First-principles data

Calculations on Hf3GeN2 [P63/mmc] with MACE-MPA-0 (machine-learned potential) yield an elastic stiffness constant C44 of 118.5 GPa, a Poisson's ratio (Hill) of 0.296, a polycrystalline longitudinal elastic wave velocity v_l of 5.022 km/s, a transverse elastic wave velocity in the polycrystal of 2.704 km/s and a Debye temperature from elastic constants of 372.2 K.
With PET-OMAD-S (machine-learned potential), we obtain for Al2Ga3P4As [R3m] an elastic stiffness constant C44 of 37.37 GPa, a Poisson's ratio (Hill) of 0.266, a Vickers hardness (empirical model) of 6.429 GPa, a polycrystalline longitudinal elastic wave velocity v_l of 6.006 km/s, a transverse elastic wave velocity in the polycrystal of 3.393 km/s and a Debye temperature from elastic constants of 408.9 K.
With r²SCAN, we obtain for MnF3 [Pm-3m] an elastic stiffness constant C44 of 26.30 GPa, a highest spin moment of any atom of 3.814 Bohr magnetons, a Poisson's ratio (Hill) of 0.312, a polycrystalline longitudinal elastic wave velocity v_l of 7.440 km/s, a transverse elastic wave velocity in the polycrystal of 3.891 km/s and a Debye temperature from elastic constants of 537.4 K. Experimentally, MnF3 (monoclinic, C2/c) has an ordered moment of 4 μB (for Mn, neutron diffraction).
Calculations on Na4BaAs2 [R-3m] with SevenNet-l3i5 (machine-learned potential) yield an elastic stiffness constant C44 of 13.22 GPa, a Poisson's ratio (Hill) of 0.280, a polycrystalline longitudinal elastic wave velocity v_l of 3.690 km/s, a transverse elastic wave velocity in the polycrystal of 2.042 km/s and a Debye temperature from elastic constants of 223.8 K.
With PET-MAD-S 1.6+D3(BJ) (machine-learned potential), we obtain for SrPbF6 [R-3] an elastic stiffness constant C44 of 11.35 GPa, a Poisson's ratio (Hill) of 0.313, a polycrystalline longitudinal elastic wave velocity v_l of 3.568 km/s, a transverse elastic wave velocity in the polycrystal of 1.863 km/s and a Debye temperature from elastic constants of 261.5 K.
Calculations on SnGe3C2 [P3m1] with PET-OMat-S (machine-learned potential) yield an elastic stiffness constant C44 of 52.51 GPa, a Poisson's ratio (Hill) of 0.250, a Vickers hardness (empirical model) of 7.948 GPa, a polycrystalline longitudinal elastic wave velocity v_l of 5.244 km/s, a transverse elastic wave velocity in the polycrystal of 3.027 km/s and a Debye temperature from elastic constants of 386.3 K.
Calculations on Au3AgIn5 [I-4m2] with PET-OMat-S (machine-learned potential) yield an elastic stiffness constant C44 of 11.76 GPa, a Poisson's ratio (Hill) of 0.385, a polycrystalline longitudinal elastic wave velocity v_l of 2.708 km/s, a transverse elastic wave velocity in the polycrystal of 1.173 km/s and a Debye temperature from elastic constants of 136.6 K.
With PET-OMat-S (machine-learned potential), we obtain for AgCu5 [R32] an elastic stiffness constant C44 of 33.47 GPa, a Poisson's ratio (Hill) of 0.373, a polycrystalline longitudinal elastic wave velocity v_l of 4.417 km/s, a transverse elastic wave velocity in the polycrystal of 1.985 km/s and a Debye temperature from elastic constants of 284.5 K.
With SevenNet-l3i5 (machine-learned potential), we obtain for AgCu3Al3 [R3m] an elastic stiffness constant C44 of 36.38 GPa, a Poisson's ratio (Hill) of 0.374, a polycrystalline longitudinal elastic wave velocity v_l of 5.171 km/s, a transverse elastic wave velocity in the polycrystal of 2.322 km/s and a Debye temperature from elastic constants of 321.1 K.
Calculations on rock-salt NbC with AM05 yield an elastic stiffness constant C44 of 174.0 GPa, a Poisson's ratio (Hill) of 0.223, a polycrystalline longitudinal elastic wave velocity v_l of 8.775 km/s, a transverse elastic wave velocity in the polycrystal of 5.239 km/s and a Debye temperature from elastic constants of 776.1 K. In the lab, NbC (Fm-3m) shows a C44 of 150 GPa (rock salt, single crystal), a Poisson's ratio of 0.22 (298 K) and a Debye temperature of 761 K (calorimetric, per gram-atom of alloy, low-temperature heat capacity).
Calculations on SrTeWO6 [P3] with PET-OMat-S (machine-learned potential) yield an elastic stiffness constant C44 of 27.99 GPa, a Poisson's ratio (Hill) of 0.289, a polycrystalline longitudinal elastic wave velocity v_l of 4.048 km/s, a transverse elastic wave velocity in the polycrystal of 2.205 km/s and a Debye temperature from elastic constants of 291.8 K.
With SevenNet-0 (machine-learned potential), we obtain for LuNiGa5 [P4/mmm] an elastic stiffness constant C44 of 18.37 GPa, a Poisson's ratio (Hill) of 0.366, a polycrystalline longitudinal elastic wave velocity v_l of 3.551 km/s, a transverse elastic wave velocity in the polycrystal of 1.635 km/s and a Debye temperature from elastic constants of 212.0 K.
Calculations on BAl3P3As [P3m1] with MACE-MPA-0 (machine-learned potential) yield an elastic stiffness constant C44 of 30.95 GPa, a Poisson's ratio (Hill) of 0.332, a Vickers hardness (empirical model) of 4.988 GPa, a polycrystalline longitudinal elastic wave velocity v_l of 6.838 km/s, a transverse elastic wave velocity in the polycrystal of 3.427 km/s and a Debye temperature from elastic constants of 427.7 K.
With PET-OMat-S (machine-learned potential), we obtain for Ta7Ni6 [R-3m] an elastic stiffness constant C44 of 78.32 GPa, a Poisson's ratio (Hill) of 0.308, a polycrystalline longitudinal elastic wave velocity v_l of 4.733 km/s, a transverse elastic wave velocity in the polycrystal of 2.491 km/s and a Debye temperature from elastic constants of 340.1 K.
With SevenNet-l3i5 (machine-learned potential), we obtain for CsRbK2Ca4As4 [I4mm] an elastic stiffness constant C44 of 6.21 GPa, a Poisson's ratio (Hill) of 0.289, a polycrystalline longitudinal elastic wave velocity v_l of 3.157 km/s, a transverse elastic wave velocity in the polycrystal of 1.718 km/s and a Debye temperature from elastic constants of 173.8 K.
With GGA-PBEsol, we obtain for Ga3Al5As3Sb5 [R3m] an elastic stiffness constant C44 of 28.51 GPa, a Poisson's ratio (Hill) of 0.270, a Vickers hardness (empirical model) of 4.747 GPa, a polycrystalline longitudinal elastic wave velocity v_l of 4.659 km/s, a transverse elastic wave velocity in the polycrystal of 2.615 km/s and a Debye temperature from elastic constants of 290.3 K.
With MACE-MPA-0 (machine-learned potential), we obtain for TiW2TaCo8 [P3m1] an elastic stiffness constant C44 of 65.50 GPa, a Poisson's ratio (Hill) of 0.332, a polycrystalline longitudinal elastic wave velocity v_l of 5.151 km/s, a transverse elastic wave velocity in the polycrystal of 2.586 km/s and a Debye temperature from elastic constants of 373.3 K.
With MACE-MPA-0 (machine-learned potential), we obtain for CoNi6Ga [P4/mmm] an elastic stiffness constant C44 of 122.2 GPa, a Poisson's ratio (Hill) of 0.298, a polycrystalline longitudinal elastic wave velocity v_l of 5.946 km/s, a transverse elastic wave velocity in the polycrystal of 3.189 km/s and a Debye temperature from elastic constants of 473.8 K.
Calculations on MnRu5Ga4 [P4/mmm] (using the MnCo5Ga4 cell parameters) with MACE-MPA-0 (machine-learned potential) yield an elastic stiffness constant C44 of 184.7 GPa, a Poisson's ratio (Hill) of 0.328, a polycrystalline longitudinal elastic wave velocity v_l of 7.210 km/s, a transverse elastic wave velocity in the polycrystal of 3.648 km/s and a Debye temperature from elastic constants of 532.6 K.
Calculations on Sn2TiO4 [P42/mbc] with HSE (remark: doubtful: the cell is unstable against strain in DFT) yield an elastic stiffness constant C44 of 21.84 GPa and a Poisson's ratio (Hill) of 0.377.
Calculations on FeGaAl [P42/mmc] with SevenNet-l3i5 (machine-learned potential) (remark: not the ground state) yield an elastic stiffness constant C44 of 58.96 GPa, a Poisson's ratio (Hill) of 0.284, a polycrystalline longitudinal elastic wave velocity v_l of 6.035 km/s, a transverse elastic wave velocity in the polycrystal of 3.315 km/s and a Debye temperature from elastic constants of 441.9 K.
With PET-MAD-S 1.6 (machine-learned potential), we obtain for BaCaZn2 [R3m] an elastic stiffness constant C44 of 7.67 GPa, a Poisson's ratio (Hill) of 0.316, a polycrystalline longitudinal elastic wave velocity v_l of 2.692 km/s, a transverse elastic wave velocity in the polycrystal of 1.397 km/s and a Debye temperature from elastic constants of 143.8 K.
Calculations on Hf3TeS5 [P31m] with PET-OMAD-S+D3(BJ) (machine-learned potential) yield an elastic stiffness constant C44 of 19.53 GPa and a Poisson's ratio (Hill) of 0.204.
Calculations on YTi2Co2 [I4/mmm] with MACE-MPA-0 (machine-learned potential) yield an elastic stiffness constant C44 of 49.49 GPa, a Poisson's ratio (Hill) of 0.325, a polycrystalline longitudinal elastic wave velocity v_l of 5.623 km/s, a transverse elastic wave velocity in the polycrystal of 2.867 km/s and a Debye temperature from elastic constants of 370.4 K.
With r²SCAN, we obtain for ScCd2Zn [Fm-3m] (on the lattice of ScAu2Zn) an elastic stiffness constant C44 of 66.89 GPa and a Poisson's ratio (Hill) of 0.353.
Calculations on Sc3CoIn [P63/mmc] with MACE-MPA-0 (machine-learned potential) yield an elastic stiffness constant C44 of 39.49 GPa, a Poisson's ratio (Hill) of 0.271, a polycrystalline longitudinal elastic wave velocity v_l of 4.639 km/s, a transverse elastic wave velocity in the polycrystal of 2.601 km/s and a Debye temperature from elastic constants of 313.1 K.
With PET-OMat-S (machine-learned potential), we obtain for SrMg2Au2Al2 [R-3m] an elastic stiffness constant C44 of 20.14 GPa, a Poisson's ratio (Hill) of 0.291, a polycrystalline longitudinal elastic wave velocity v_l of 3.704 km/s, a transverse elastic wave velocity in the polycrystal of 2.010 km/s and a Debye temperature from elastic constants of 235.6 K.
With MACE-MPA-0 (machine-learned potential), we obtain for Y3Ni2Au3 [P-62m] an elastic stiffness constant C44 of 43.13 GPa, a Poisson's ratio (Hill) of 0.313, a polycrystalline longitudinal elastic wave velocity v_l of 3.764 km/s, a transverse elastic wave velocity in the polycrystal of 1.965 km/s and a Debye temperature from elastic constants of 240.1 K.
With MACE-MPA-0 (machine-learned potential), we obtain for LiPrS2 [R-3m] an elastic stiffness constant C44 of 14.52 GPa, a Poisson's ratio (Hill) of 0.290, a polycrystalline longitudinal elastic wave velocity v_l of 4.242 km/s, a transverse elastic wave velocity in the polycrystal of 2.307 km/s and a Debye temperature from elastic constants of 271.1 K.
Calculations on CdMg7S5Se3 [P3m1] with SevenNet-0 (machine-learned potential) yield an elastic stiffness constant C44 of 15.16 GPa, a Poisson's ratio (Hill) of 0.339, a polycrystalline longitudinal elastic wave velocity v_l of 5.109 km/s, a transverse elastic wave velocity in the polycrystal of 2.523 km/s and a Debye temperature from elastic constants of 288.6 K.
Calculations on CsKCa2As2 [P4mm] with PET-OMat-S (machine-learned potential) yield an elastic stiffness constant C44 of 3.77 GPa, a Poisson's ratio (Hill) of 0.317, a polycrystalline longitudinal elastic wave velocity v_l of 3.216 km/s, a transverse elastic wave velocity in the polycrystal of 1.665 km/s and a Debye temperature from elastic constants of 167.9 K.
With SevenNet-0 (machine-learned potential), we obtain for CuTl5 [P4/mmm] an elastic stiffness constant C44 of 1.88 GPa, a Poisson's ratio (Hill) of 0.463, a polycrystalline longitudinal elastic wave velocity v_l of 1.737 km/s, a transverse elastic wave velocity in the polycrystal of 0.455 km/s and a Debye temperature from elastic constants of 51.24 K.